crystal, space group, system, method, remark, substitution energy [eV]
CuO, P42/mmc, "Ga substituting for Cu, 1 in 16", r²SCAN+SOC, doubtful: it includes the strain energy of another functional's geometry, -1.50